DFT results

Calculations on hexagonal ScAg$_5$ (space group P$\bar{6}$2m) with r²SCAN yield a shear modulus of 30 GPa and a Young's modulus E of 82 GPa. Calculations on tetragonal NaCu$_4$Cd$_2$Ga$_5$(110) (space group P4/mbm) with r²SCAN yield a surface energy per unit area of 0.7 J/m2. With r2SCAN+rVV10, we obtain for rhombohedral TlHg$_3$TiTa$_3$O$_{14}$ (space group R$\bar{3}$m) a ρ of 9.66 g cm⁻³, an energy above the convex hull of competing phases of 29 meV atom⁻¹ and a cohesive energy of the solid of 5.56 eV atom⁻¹. With r2SCAN, of the electrons alone, at long wavelengths, we obtain for monoclinic CaAlTaO$_5$ (space group P2$_1$/c) a Δn of 0.066 and a refractive index of 1.914. With r2SCAN+rVV10, we obtain for hexagonal ScPd$_2$ (space group P6$_2$22) a calculated band gap of 0.0 eV. Calculations on a dilute Cu solute in monoclinic ordered Hf$_{0.5}$Zr$_{2.5}$N$_2$ (space group C2/m) with r²SCAN yield a ΔH$_{sol}$(Cu) of 1.78 eV, an enthalpy of dissolution per Cu atom at saturation of 2.20 eV, a Cu solute misfit volume ΔV of 11.4 Å3 and a change in heat of solution ΔH$_{sol}$ on going from the elemental reference to saturation of 0.42 eV. With r2SCAN+U, we obtain for CmTi2O6 (space group C2/m) a bulk modulus K of 141 GPa. Calculations on tetragonal KNa$_3$Ga$_4$Te$_8$ (space group P422) with r2SCAN+rVV10 yield a heat of formation of -0.7 eV atom⁻¹.